DFT results

[DFT-r2SCAN] Ba4AlSn3 [Pmm2, No. 25]: electron occupation of the 5p subshell per tin atom = 3.6, occupied Sn 5p band centre relative to E_F = -1.76 eV
[DFT-r2SCAN] NpFeC2 [Amm2, No. 38]: electron occupation of the 2p subshell per carbon atom = 3.1, occupied C 2p band centre relative to E_F = -5.01 eV
[DFT-r2SCAN] Cr3GaC [Cmcm, No. 63]: electron occupation of the 2p subshell per carbon atom = 3.3, occupied C 2p band centre relative to E_F = -4.67 eV
[DFT-r2SCAN] Ti4Au2Ga5 [P2/m]: electron occupation of the 3d subshell per titanium atom = 2.9, occupied Ti 3d band centre relative to E_F = -1.62 eV, electron occupation of the 5d subshell per gold atom = 9.5, occupied Au 5d band centre relative to E_F = -5.58 eV, electron occupation of the 4s subshell per gallium atom = 1.1, occupied Ga 4s band centre relative to E_F = -6.72 eV